{"compound": "alpha-Al2O3", "space_group": "R-3c", "system": "Ge on Al's site next to N on O's site, charge 0, C1 symmetry, atom: the defect's N, with 1 Ge and 3 Al as neighbours", "method": "r²SCAN", "on-site IFC along the stiffest principal axis (rest of the lattice fixed) [eV/Å²]": 40.0, "self-force constant along the middle principal axis with the rest of the lattice frozen [eV/Å²]": 28.5, "on-site force constant along the softest direction (all other atoms fixed) [eV/Å²]": 15.6}
{"compound": "monoclinic HfO2", "space_group": "P21/c", "system": "C on O's site next to Ti on Hf's site, charge +2, at a 3-fold site of O, C1 symmetry, atom: the defect's C, with 2 O, 1 Ti and 2 Hf as neighbours", "method": "r²SCAN", "on-site IFC along the stiffest principal axis (rest of the lattice fixed) [eV/Å²]": 29.1, "self-force constant along the middle principal axis with the rest of the lattice frozen [eV/Å²]": 21.2, "on-site force constant along the softest direction (all other atoms fixed) [eV/Å²]": 11.3}